Computed values

Formula, Theory, Remark, "Formation energy when neutral (W-rich, with Hf from hcp Hf) [eV]", "Formation energy when neutral (Se-rich, with Hf from hcp Hf) [eV]"
(Hf_WV_Se) pair in suspended monolayer 2H-WSe2, r2SCAN+rVV10, "a lower bound, as the guest's own compounds aren't counted; not checked against measurements", 0.94, 0.13